Computed values

Ni(Me-amd)2 adsorbed on Al/Ni-terminated NiAl(110) precovered with 2.4 Me-amd per nm² (1.64 nm² cell, Me-amd: N,N'-dimethylacetamidinate) was studied in rev-vdW-DF2 (remark: an adsorbed state may be short-lived), where its nearest-neighbor distance from adsorbate Ni to surface Ni equals 2.53 Å, its nearest surface Al distance from adsorbate Ni equals 2.63 Å, its nearest surface Al distance from adsorbate N equals 2.01 Å, its d(Ni–N) in the adsorbate equals 1.95 Å, its longest C-N bond length in the adsorbate equals 1.47 Å and its longest Ni-C bond length in the adsorbate equals 2.25 Å.